First-principles data

Formula; Space group; System; Theory; Result
Ca2MgPt4Al3; P-4m2; neutral Ca vacancy defect, 40-atom cell; LDA; density of electronic states g(E) within roughly 0.4 eV on either side of the Fermi level 0.400 states/eV per atom
MnAsSe4; -; ultrathin sheet; GGA-PBEsol; "density of electronic states g(E) within roughly 0.4 eV on either side of the Fermi level 0.350 states/eV per atom; spin polarization near the Fermi level 1.23 %; highest spin magnetic moment among all atomic sites 2.573 Bohr magnetons"